r2SCAN+D3(BJ) gives GaSbSe2Te (space group P3m1) a lattice constant a of 3.927 Å, a lattice constant c of 9.695 Å, a density of 6.119 g/cm³, a mean distance to the nearest neighbour of 2.749 Å and a mean distance from Sb to its 6 nearest neighbours of 2.943 Å.

optB88-vdW predicts that the Sc_Ag^0 defect in ScZrIrAg (space group #216) (32-atom simulation cell, with respect to the elemental phases) (remark: doubtful: it includes the strain energy of another functional's geometry) has a defect formation energy of 0.61 eV.

PET-OMat-S+D3(BJ) (machine-learned potential) gives CdInPS (space group #160) an energy of formation of -0.43 eV/atom.

r²SCAN predicts that a Mg3Ir2RhGa3(10-10) slab (space group #189) (6.3 Å thick film) has a mean distance to the nearest neighbour of 2.563 Å, a distance between the film's outermost nuclei of 4.810 Å and a shortest distance between two atoms of 2.496 Å.

r²SCAN gives the H_i^0 defect in AgGeTaO5 (space group #15) (32-atom simulation cell, with respect to the elemental phases) a defect formation energy of 1.54 eV.

r²SCAN gives the Pd_Mn^0 defect in MnPd3 (space group #194) (24-atom supercell) a mean outward shift of the defect site's first shell of neighbours of 0.007 Å and a largest shift of a host atom of 0.022 Å.

r²SCAN predicts that the Se_S defect in a sheet of ZrS2 (Se doping level: 5.56%) has an electron affinity of 5.22 eV.

HSE06+D3(BJ) predicts that an atomically thin sheet of ordered Cd0.5Hg0.5Te (space group #14) (1-layer) has a mean electron mass of 0.13 m_e.

HSE06 gives a CaCo2B2N(100) slab (space group #139) (6.9 Å thick film) (remark: doubtful) a spin polarisation near the Fermi level of -1.86 %.

LDA predicts that the (001) surface of MnSi2 (space group I4/mmm) (14.6 Å film) has a net moment of 0.14 μB/atom.

PBEsol gives In3S4 (space group #141) a lattice constant a of 7.793 Å and a lattice constant c of 10.92 Å.

HSE06 predicts that a BaAu2SnS4(010) slab (space group #23) (7.7 Å thick film) has an ionization energy of 6.77 eV.

r²SCAN predicts that Ag substituting for Fe (next to 8 Fe) in Fe3Al (space group Fm-3m) (1 in 24) has a substitution energy of 1.69 eV.

r²SCAN gives a tetragonal AgGaS2(110) slab (4.0 Å thick film) an electron affinity of 3.58 eV.

r²SCAN gives a FrAsH(010) slab (space group #12) (5.7 Å thick film) a calculated smallest direct gap of 0.939 eV.

r²SCAN predicts that AgCuAsO4 (space group #82) has a calculated widest gap near the Fermi level of 0.530 eV and a calculated gap between filled and empty levels of 0.530 eV.

MACE-MPA-0 (machine-learned potential) gives the Zr_i^0 defect in Ba3ZrTa2O9 (space group #123) (30-atom simulation cell, with respect to the elemental phases) a defect formation energy of 6.79 eV.

r²SCAN predicts that a Nb5Ga3(101) slab (space group #140) (6.8 Å thick film) has a mean distance to the nearest neighbour of 2.665 Å, a distance between the film's outermost nuclei of 5.600 Å and a shortest distance between two atoms of 2.545 Å.

BEEF-vdW predicts that the Mo_Ta defect in wolframite-type ScTaO4 (1 out of 4) has a net spin moment of the cell of 1 μB and a largest spin moment on one atom of 0.781 μB.

LDA predicts that an AgCu(001) slab (space group #65) (6.9 Å thick film) has a work function of 4.33 eV.

PBEsol+SOC gives an YMn2PN(100) slab (space group #63) (3.6 Å thick film) a work function of 3.73 eV.

optB88-vdW gives the Pb_Bi defect (site 2 of 2) in SrBi2HfO6 (space group #146) (1 out of 6) (remark: doubtful: the moment doesn't fit the electron count, so bands are partly filled on this k-mesh) a net spin moment of the cell of 0.877 μB and a largest spin moment on one atom of 0.148 μB.

PET-OMAD-S (machine-learned potential) predicts that the Li_Pd defect (site 1 of 3) in Sr2Pd4ZnP3 (space group #21) (1 out of 12) has a substitution energy of -0.16 eV.

HSE06 gives a neutral O interstitial in RbCa2Cl5 (space group Immm) (32-atom cell, from the pure elements) a defect formation energy of 0.93 eV.